[ωB97M-V/SMD//B3LYP-D4 with no outer waters] monoanion [Sn(C6H4O2)(OH)3(H2O)]⁻ in water solution, octahedral, singlet, ligand bound by 2 phenolic O; ligand, in any protonation state: catecholate: highest occupied molecular orbital (HOMO) energy = -7.582 eV, LUMO level (possibly a diffuse orbital) = 0.466 eV, solvation energy ΔE_solv in implicit solvent = -297.0 kJ mol⁻¹, electric dipole moment with respect to the center of mass = 6.99 D
[HSE06-D3(BJ)//r2SCAN+rVV10] bare Ge(111), with adatoms and rest atoms (2×2), etch step COF2(g) → COF (on 1 Ge) + F (on 1 Ge) (COF2 breaking its C-F bond), cell area 1.66 nm² (remark: not checked against measurements): adsorption energy ΔE_ads of the unreacted species (more negative = more strongly bound) = -0.25 eV, product energy minus the sum of the isolated reactant energies = -1.46 eV
[TASK on r2SCAN+rVV10 geometries] wurtzite-phase Al0.86B0.14N(0001) layer between two iridium (111) contacts held at the same potential, 8 cation layers thick, ordered alloy with minority cations in zigzag chains, fcc Ir strained to match the film, abrupt interfaces, single domain (remark: the same calculation in r2SCAN+rVV10 missed its lab check; includes any change in the interface's bonding): Δφ_Bn on switching P from pointing toward the electrode to pointing away from it = 0.77 eV
[PBEsol ΔSCF on r2SCAN+rVV10 geometries] F/a-SiO2 at 4.1 F atoms nm⁻², C atom (bonded to 3 H and Hf) of intact adsorbed Hf(MeCp)2Me(OMe), coverage 0.69 × 10¹⁴ cm⁻² (remark: its lab check passed, but had no case like this; one small patch, and a learned potential made the glass; the surface is metastable, as it has a lower form; partly dissociated, with a bond stretched by over 18%): C 1s core ionization energy (relative to the vacuum level of the surface with no adsorbate, calibrated using one experimental peak) = 288.61 eV
[RPBE//rev-vdW-DF2] dissociation of adsorbed H2O2 into adsorbed OOH and H on Mo(110) with 2.3 preadsorbed Cp ligands per nm², supercell area of 1.75 nm² (remark: only an estimate, as no saddle converged; a reactant or product has no intact minimum): transition-state energy referenced to the vapor-phase reactant = -0.41 eV
[rev-vdW-DF2] dissociation of adsorbed CH3CH2I into adsorbed CH3CHI and H on CH2CHCH2-precovered Rh(111) (3.0 CH2CHCH2 per nm²), supercell area of 1.01 nm² (remark: the barrier may be too high, as the path starts above the reactants' lowest state): stretched C-H bond length in the TS geometry (bond breaking) = 1.41 Å, absolute value of the transition-state imaginary frequency, frozen slab = 730 cm-1, q_Bader(ads) at the TS = 0.06 e, zero-point energy correction to the forward activation energy = -0.14 eV
[r2SCAN+rVV10] bare α-Al2O3(0001), F atom (in F4W; bonded to W; one of 2 alike) of the adsorbed product of the step WF5* → WF4* + F* (earlier: WF6 dissociates at its bond to F), coverage 0.73 per nm² (remark: the product may have lower forms): F–W bond length = 1.85 Å, z − z(top heavy atom of the adsorbate-free surface) = 1.9 Å
[r2SCAN+rVV10 with PBEsol's Born charges and ε∞] Zr-site co-substituted SrZrO3 perovskite (1 Al + 1 Ta, 8-f.u. cell), lowest-energy arrangement found, stress-free relaxation, SG P-1, pseudocubic axes chosen so a ≤ b ≤ c, single domain at 0 K with strain fixed (remark: not checked against measurements): large-signal ε_r (E ∥ c, ±1 MV/cm) = 47.5, change in c-axis polarization from 0 to 1 MV/cm = 4.12 μC/cm², energy-storage density W at E = 1 MV/cm (E ∥ c) = 2.03 J/cm³
[DFT (r2SCAN)] rutile TiO2 in P42/mnm, Ru on Ti's site, net spin 1 μB at charge -1 and 0 μB at charge -2 (remark: depends on the cell's size; such values missed their lab check): Franck–Condon relaxation energy in charge state -1 after a vertical transition from charge state -2 = 0.41 eV, dimensionless Huang–Rhys coupling constant S for the defect relaxing in charge state -1 from its charge -2 geometry = 9.2, effective phonon frequency ħΩ for charge state -1 in the -1/-2 configuration coordinate diagram = 24 meV, Franck–Condon relaxation energy in charge state -2 after a vertical transition from charge state -1 = 0.41 eV, dimensionless Huang–Rhys coupling constant S for the defect relaxing in charge state -2 from its charge -1 geometry = 9.2, effective phonon frequency ħΩ for charge state -2 in the -1/-2 configuration coordinate diagram = 24 meV
[DFT (r2SCAN)] amorphous In-Ga-Zn oxide (In:Ga:Zn = 10:1:1), O atom (bonded to 4 In; 3.70 Å from the defect) at interstitial H (charge +1; as a hydroxyl; nearest metals In at 2.8 Å, In at 2.9 Å, In at 2.9 Å, In at 3.0 Å and In at 3.0 Å) (remark: such values missed their lab check; a learned potential made the glass; includes a lasting rearrangement of the glass): ¹⁷O quadrupole coupling C_Q (eQV_zz/h) = -1.48 MHz, EFG tensor asymmetry = 0.20
[r2SCAN+rVV10 on rev-vdW-DF2 geometries] bare β-Ga2O3(010), ordered monolayer of the phosphonic acid C12H27O3P (R-PO(OH)2 → RPO3H* + H*, R = dodecyl, H* on a surface anion), surface density 1.46 molecules per nm², 1 in each cell (remark: this kind of calculation missed its lab check; such changes were mostly too negative; protons moved, so the layer isn't quite the equation's product): vacuum level shift ΔE_vac on coating, excluding band bending = 0.25 eV
[r2SCAN ΔSCF on r2SCAN+rVV10 geometries] clean W(110) surface, O atom (bonded to 3 W of the surface) of reacted SOCl2 (split into S (on W), O (on W) and 2 × Cl (on W)), coverage 0.88 × 10¹⁴ cm⁻² (remark: not checked against measurements; other products may be lower): ΔBE(O 1s) vs. O bonded to S in SOCl2(g) (adsorbate-free surface work function Φ added) = -3.71 eV, O 1s BE shift, initial-state part (adsorbate-free surface WF added, reference: O bonded to S in gas-phase SOCl2) = -0.14 eV, electronic relaxation part of the work-function-corrected oxygen 1s XPS shift vs. O attached to S in SOCl2 vapour (Φ of the adsorbate-free surface added) = -3.57 eV
[r2SCAN+rVV10] otherwise H-covered Si(110), band of the Ge-H stretch of GeH3 bonded to Ge (one mode per cell) at the reacting site after the step Ge2H6(g) → GeH3* + GeH3* (at two bonded surface atoms (bare Si and bare Ge)), 1.3 nm² cell (remark: the product may have lower forms): avg. bond length (stretching bonds) = 1.524 Å, Cartesian IFC between the bonded atoms in the bond direction = 16.1 eV/Å²
[rev-vdW-DF2] saddle-point configuration for an inward B hop at the Al-terminated NiAl(100) surface, 1.5 B/nm², most stable subsurface site at depth ≤ 2.15 Å ↔ most stable site at depth 2.15–4.3 Å (remark: run without spin, though it may be magnetic): vertical offset of B above the highest atoms of the clean substrate = -2.98 Å, d_min(B–Ni) = 1.92 Å, d_min(B–Al) = 1.98 Å, AIM atomic charge q_B = -1.25 e
[DFT (r2SCAN)] Na/B co-doped rocksalt ZnO with 4.17% Na and 4.17% B on the cation sites, cell and ions relaxed to zero stress, single Zn44Na2B2O48 SQS cell (remark: not checked against measurements): unit-cell parameter a = 4.284 Å
[r2SCAN with HSE06 band edges] cubic dysprosia in Ia-3, Er on the Dy site (Er(Dy)), Wyckoff 8a site, 6-fold coordinated by O, mean neighbour distance 2.28 Å: only stable charge state = 0.00 e
[DFT (PBEsol)] zinc-blende GeSi in F-43m, W on Ge's site, ordered model, charge -2 (remark: from a small supercell, whose images affect the defect strongly): W self-force constant (same in all directions) = 20.9 eV/Å²
[LAK on r2SCAN geometries] non-crystalline In–Ga–Zn oxide with [In]:[Ga]:[Zn] = 1:1:2, O atom (bonded to 3 In and 1 Zn; 3.55 Å from the defect) at an O vacancy (charge 0; the missing O was bonded to 1 In, 1 Ga and 2 Zn; nearest metals Zn at 1.8 Å, In at 1.9 Å, Zn at 1.9 Å, Ga at 2.5 Å and Zn at 3.4 Å) (remark: such values missed their lab check; a learned potential made the glass; the sign means little, as η is near 1): ¹⁷O quadrupole coupling C_Q (eQV_zz/h) = -1.26 MHz
[DFT (PBEsol)] interstitial H in the coincidence interface of θ-CuAl2(001), terminated by Al, with WC-type TaN(0001), terminated by Ta, one solute atom per 1.08 nm², with TaN strained 0.1% and -3.7% to fit a 3:15 surface-cell match at 15° rotation (remark: the same calculation in r2SCAN missed its lab check; an idealized interface, with no sites tried inside the TaN; the conductor would break within itself first; the fracture surfaces are metastable): change in Griffith work of interfacial separation per solute atom (Rice-Wang, negative if embrittling), solute on the TaN fracture surface = -1.28 eV
[DFT (PBEsol)] β-Si3N4(0001) with 6.0 OH and 6.0 NH per nm², band of the antisymmetric Si-N stretch of NH bonded to two Si (mixed with the Si-O stretch of OH bonded to Si; one mode per cell) at the reacting site before the step O-H* + HfCl4 → O-HfCl3* + HCl, 1.5 nm² cell (remark: not checked against measurements): infrared band strength per cell for out-of-plane polarisation = 18 km/mol
[DFT (r2SCAN)] amorphous ternary oxide containing gallium and zinc in a mole ratio of 1 to 5, Zn atom (bonded to 4 O; 2.95 Å from the defect) at interstitial H (charge -1; as H on metal; nearest metals Zn at 1.6 Å, Zn at 1.7 Å, Zn at 2.5 Å, Zn at 3.0 Å and Ga at 3.0 Å) (remark: such values missed their lab check; a learned potential made the glass; usually not the lowest form at this charge; includes a lasting rearrangement of the glass): ⁶⁷Zn C_Q = -29.9 MHz, EFG tensor asymmetry = 0.23
[hybrid DFT (HSE06)] cubic magnesium oxide in Fm-3m, Ni on the Mg site (Ni(Mg)), overall spin moment 2 μB when the defect charge is 0, 1 μB when it is -1 (remark: such energies were too low in their lab check): Franck-Condon photoionization energy for electron release from charge -1 = 2.44 eV, vertical emission energy for radiative hole capture at charge state -1 = 4.10 eV
[hybrid DFT (HSE06)] wurtzite aluminum nitride, B–H defect pair (B(Al)–H(i)), charge 0, spin 1/2, about Cs symmetry, nucleus: Al with 4 N at 1.87 to 1.90 Å, 4.78 Å from the atom with the most spin, mean of 2 alike (remark: this charge is never the stable one; the isotropic part lacks core polarization): isotropic component of the aluminum-27 hyperfine interaction = 14.1 MHz, ²⁷Al anisotropic hyperfine constant b (A∥ = a + 2b) = 0.81 MHz
[DFT (r2SCAN)] an extra Mo atom in amorphous Sc2O3, charge 0, mean over cells (remark: a learned potential made the glass): Bader charge of Mo at the transition state of migration = 0.71 e, total spin magnetic moment at the top of the migration barrier = 1 μB, nearest-neighbor distance of Mo at the transition state of migration = 1.97 Å, saddle-point strain energy of the amorphous network during migration = 3.52 eV
[r2SCAN+rVV10] polar orthorhombic (Pca21) HfO2 with uncompensated vacancies on 3.12% of the O sites, (111) film at +2% biaxial strain, Hf32O62 cell, uniform polarization reversal through the tetragonal structure (remark: the tetragonal structure is distorted): mean displacement of the anion sublattice relative to the cation sublattice = 0.561 Å, average dynamical charge per anion along the switching path = -1.93 e
[DD-r2SCAN] monoclinic hafnia in P21/c, Si–vacancy defect pair (Si(Hf)–Va(O)), O site in a shell of 3 Hf, mean radius 2.08 Å, charge states -2 and -3 with net moments of 0 μB and 1 μB respectively, the -2 state being metastable (remark: it has rearranged away from the named sites; a lower electronic state was found; one charge is never the lowest (negative U); such values missed their lab check): Franck-Condon photoionization energy for electron release from charge -3 = 2.44 eV
[r2SCAN+rVV10] layered hexagonal (held flat) AlN with Mg on 8.33% of the cation sites and V on 4.17% of the cation sites, stress-free, one quasi-random Al42Mg4V2N48 cell: effective coordination number of N = 4.6, mean bond length of nitrogen atoms = 1.950 Å
[HSE06 on r2SCAN geometries] non-crystalline In–Ga–Zn oxide with [In]:[Ga]:[Zn] = 2:1:1, O atom (bonded to 2 In and 2 Zn; 3.15 Å from the defect) at an O vacancy (charge 0; the missing O was bonded to 1 In and 2 Ga; nearest metals Ga at 1.1 Å, Ga at 1.7 Å, In at 2.6 Å, In at 3.0 Å and Zn at 3.3 Å) (remark: such values missed their lab check; a learned potential made the glass): ¹⁷O quadrupole coupling C_Q (eQV_zz/h) = 3.84 MHz
[transition-state theory on RPBE//r2SCAN+rVV10] otherwise clean Ge(111)-2×2 with adatoms, reaction F* + H* → HF(g) (recombinative desorption) at an adatom and the nearest rest atom (Ge-F and Sn-H), 1.66 nm² cell (remark: r2SCAN+rVV10 missed its lab check on barriers): log10 of the rate coefficient for crossing the barrier, in s⁻¹, at 300 °C = 3.8, log10 of the rate coefficient for crossing the barrier, in s⁻¹, at 400 °C = 5.2, log10 of the rate coefficient for crossing the barrier, in s⁻¹, at 500 °C = 6.2
[rev-vdW-DF2] one Zr atom on substrate-free monolayer 1H-TaS2 with an isolated O_S point defect in the top S sublayer (remark: not checked against measurements): E_b(top→bottom) through the sheet, referenced to the landing site = 3.60 eV, permeation barrier through the sheet from the lower side, relative to the adsorption site where the atom lands = 3.11 eV
[transition-state theory on HSE06//r2SCAN+rVV10 with r2SCAN+rVV10's prefactor] single Ag adatom on 1L-MoSe2 (remark: the same calculation in r2SCAN+rVV10 missed its lab check on barriers; only a scale, as the barrier is under 3 kT): single-path hopping rate in the most favourable direction at 25 °C = 1.1e+11 s⁻¹, single-path hopping rate in the most favourable direction at 100 °C = 1.7e+11 s⁻¹, single-path hopping rate in the most favourable direction at 250 °C = 2.8e+11 s⁻¹, single-path hopping rate in the most favourable direction at 400 °C = 3.7e+11 s⁻¹
[r2SCAN+rVV10//rev-vdW-DF2] the reaction Cu(Cp)* + H* → Cu* + CpH* on Al/Cu-terminated η2-CuAl(001) (axes b < c < a) (remark: this method puts whole depositions too far uphill): reaction energy with each species adsorbed separately = 0.16 eV